Calculated properties

At the RPA@r2SCAN level, monoclinic silicon dioxide (SiO2) (C2/m, no. 12) shows a formation energy of -2.89 eV atom⁻¹. In experiments on SiO2 (cristobalite), the formation enthalpy is -909.5 kJ/mol, or -3.142 eV/atom (298 K).

At the vdW-DF-cx level, Fe7Si2O12 (C2/c) (remark: doubtful: it includes the strain energy of another functional's geometry) shows a formation energy of -1.57 eV atom⁻¹.

At the PET-OMat-S (machine-learned potential) level, tetragonal intermetallic Gd2Ni2In (P4/mbm, no. 127) shows a formation energy of -0.49 eV atom⁻¹.

According to HSE06+D3(BJ), Nb2CSe2 (R-3m) (started as C2/m) has a formation energy of -0.93 eV atom⁻¹.